{"compound": "PdSnSb₂", "space_group": "Cmmm, no. 65", "method": "LDA", "wavenumber of the lowest-lying optical phonon at the Brillouin zone centre (negative if imaginary) [cm⁻¹]": 66.42}
{"compound": "ordered Mg₀.₅Zn₀.₅O", "space_group": "R3m, no. 160", "system": "pressure: 4 GPa", "method": "r2SCAN", "unit-cell parameter a [Å]": 3.201, "lattice constant c [Å]": 15.57, "mass per unit volume [g/cm3]": 4.388, "mean NN distance [Å]": 1.949, "d_min(O–first shell) [Å]": 1.944, "longest O bond length in the first coordination shell [Å]": 1.968}
{"compound": "CaHf2Pt2", "space_group": "I4/mmm", "method": "r2SCAN", "calculated bandgap [eV]": 0.00}
{"compound": "Pd₃Sn", "space_group": "Pmmn, no. 59", "system": "cell parameters taken from Ag₃Sn", "method": "PBEsol", "density of electronic states g(E) within roughly 0.2 eV on either side of the Fermi level [states/eV per atom]": 0.451}
{"compound": "Al3As2Sb", "space_group": "I-4m2", "system": "+2.25% biaxial strain in the (110) plane", "method": "r2SCAN", "total energy per atom referenced to zero strain [meV per atom]": 8.111, "average in-plane stress (σ_xx + σ_yy)/2 (tensile > 0) [GPa]": 2.261}
{"compound": "Sc2GeTe", "space_group": "P63/mmc", "method": "LDA", "volume [Å^3/atom]": 21.7}
{"compound": "Tl₂SnZn₂Te₄", "space_group": "C2/m, no. 12", "method": "LDA", "calculated bandgap [eV]": 0.21}
{"compound": "HfSnSSe3", "space_group": "P3m1", "system": "at 1 GPa", "method": "PET-OMat-S+D3(BJ) (machine-learned potential)", "volume [Å^3/atom]": 23.5}
{"compound": "Ba₂SrGa₃", "space_group": "P1̄, no. 2", "method": "HSE06", "calculated bandgap [eV]": 0.00}
{"compound": "YZr₂Ni₂", "space_group": "I4/mmm, no. 139", "method": "HSE06", "elastic tensor component C33 [GPa]": 126.5, "elastic tensor component C44 [GPa]": 38.18, "Poisson's ratio (Hill)": 0.318, "polycrystalline longitudinal sound velocity [km/s]": 4.969, "polycrystalline shear wave velocity [km/s]": 2.565, "Debye temperature from elastic constants [K]": 315.2}
{"compound": "La₂Ga₂TeSe₃", "space_group": "Pm, no. 6", "method": "TPSSh", "volume [Å^3/atom]": 25.7}
{"compound": "Cd₆Se₅Te", "space_group": "P3m1, no. 156", "method": "PBEsol", "remark": "without LO-TO splitting", "top zone-centre optical mode [cm⁻¹]": 194}